DFT results

* Co4Fe (I4/mmm, no. 139), (110) face, 5.3 Å film: DFT (PBE) magnetic moment per atom 1.95 μB/atom
* tetragonal HfO2, (100) face, 5.4 Å film: DFT (PBEsol) average nearest-neighbor distance ⟨dNN⟩ 2.052 Å, extent of the slab's atomic coordinates along the surface normal 3.740 Å, shortest interatomic distance d_min 2.020 Å
* O2Ti (P6222, no. 180): PW91 calculated VBM–CBM gap 3.42 eV [experiment: O2Ti (anatase, I41/amd): band gap 3.2 eV (bulk value)]
* ordered W0.4Mo0.6 (C2/m, no. 12), neutral V_Mo defect (site 1 of 2), 25-atom cell, W-rich: DFT (PBEsol) energy of formation 3.20 eV
* BNS2Ti4 (P-3m1, no. 164), O_N defect, 1 in 4: DFT (PBEsol) N(E) within ~0.4 eV of EF 0.312 states/eV per atom
* ThCr2Si2-type As2BaRh2 (I4/mmm, no. 139), (101) face, 3.8 Å film: r²SCAN+rVV10 calculated VBM–CBM gap 0.00 eV
* ordered Ge0.5SiSn0.5C (I-4m2, no. 119), neutral Ge_Si defect, 30-atom cell, from the pure elements: MACE-MPA-0 (machine-learned potential) (remark: doubtful: it relaxed to a cell whose proportions differ from the given one's by over 8%) energy of formation 0.35 eV
* Rb4Pd3Ni3S8 (C2), neutral Ni-on-Pd antisite (site 3 of 3), 36-atom cell, from the pure elements: PET-OMat-S (machine-learned potential) energy of formation 0.04 eV
* Li2VAlO4 (Pmmn): PET-OMat-S (machine-learned potential) Hill shear modulus 55.39 GPa, E_VRH 142.8 GPa
* fluorite-type CoSi2 (Fm-3m), (111) surface, 15.4 Å film: AM05 (remark: doubtful: it includes the strain energy of another functional's geometry) surface formation energy 1.70 J/m²
* ordered Hf0.5Ti0.5GeSi (F222, no. 22), neutral V_Si defect, 36-atom cell: r2SCAN meta-GGA average outward displacement of the defect's nearest neighbors -0.010 Å, largest displacement magnitude among host-lattice atoms 0.087 Å
* HfSe2, free-standing 2D crystal: HSEsol electron affinity χ 4.89 eV
* W2SiGe3 (Amm2), (010) surface, 4.7 Å film: PET-MAD-S 1.6 (machine-learned potential) surface formation energy 1.70 J/m²
* HfS3SeSn, free-standing 2D crystal: SCAN (remark: doubtful) ionization potential 6.45 eV
* Ag2NaS4Sb (I-42m, no. 121), (100) face, 15.2 Å film: DFT-LDA calculated smallest valence-to-conduction band gap at the same k-point 0.970 eV
* S3SeSnZr (P3m1, no. 156), neutral S_Se defect, 24-atom cell: r²SCAN+rVV10 calculated largest energy gap near the Fermi level 0.865 eV, calculated electronic gap between occupied and empty levels 0.865 eV
* GeC3O8 (C2), N substituting for O (site 4 of 4), 6.25% N: DFT (PBEsol) total spin moment per cell 1 μB, largest local spin magnetic moment μ_spin 0.394 μB
* Ga4Te2SeS (P3m1), Ge substituting for Ga (site 1 of 4), 1 in 16: r2SCAN meta-GGA (remark: doubtful: it includes the strain energy of another functional's geometry) substitutional energy 1.51 eV
* KNaAu2 (P4/mmm), (110) surface, 8.0 Å film: RPBE WF 2.94 eV
* willemite-II N4Si3 (I-43d, no. 220), neutral V_Si defect, 28-atom cell: DFT (PBE) total spin moment per cell 4 μB
* B-type O3Sc2, F_O defect (site 2 of 5), 1 in 18: DFT (PBE) cell length a 13.37 Å, lattice parameter b 3.200 Å, cell parameter along the c axis 8.082 Å, mean distance between the dopant and its 4 nearest neighbours 2.312 Å, relative change in volume per atom 0.503 %
* Ge7Pb (P3m1, no. 156), neutral Ge_i defect, 32-atom cell: DFT (PBEsol) N(E) within ~0.4 eV of EF 0.206 states/eV per atom
* MgO4SiZn (I212121, no. 24), Al_Zn defect, 1 in 4: PW91 (remark: doubtful) total spin moment per cell 0.270 μB, largest local spin magnetic moment μ_spin 0.050 μB
* TaC, (110) film, about 8 Å thick, with W for the outermost Ta: rSCAN N(E) within ~0.2 eV of EF 0.529 states/eV per atom
* ordered In0.5Ga0.5Se (P-6m2, no. 187): HSEsol calculated largest energy gap near the Fermi level 1.108 eV, calculated electronic gap between occupied and empty levels 1.108 eV
* InS (C2/m, no. 12), free-standing 2D crystal, 1 layer: PBEsol+D3(BJ) calculated smallest valence-to-conduction band gap at the same k-point 2.194 eV [experiment: bulk InS (β, orthorhombic): smallest direct gap 2.58 eV]
* O4TiV (I-4m2, no. 119), (100) face, 3.8 Å film: DFT (PBEsol) (remark: doubtful: it includes the strain energy of another functional's geometry) surface formation energy 0.60 J/m²
* CuSn3Zr5 (P63/mcm, no. 193): r²SCAN+rVV10+SOC N(E) within ~0.4 eV of EF 0.716 states/eV per atom
* AlNi (C2/m, no. 12), (100) face, 21.4 Å film: DFT (PBEsol) N(E) within ~0.2 eV of EF 0.561 states/eV per atom
* ordered In0.5Al0.5P (Cm, no. 8), (010) face, 10.0 Å film: MACE-MPA-0 (machine-learned potential) surface formation energy 0.65 J/m²
* CHf3N2 (P-3m1, no. 164), (10-10) face, 5.6 Å film: DFT (PBE) surface formation energy 2.72 J/m²
* GeSiTi, thin (001)-oriented layer, about 9 Å thick (on the ordered crystal's own axes), with Pd for the outermost Ge: vdW-DF-cx N(E) within ~0.2 eV of EF 0.642 states/eV per atom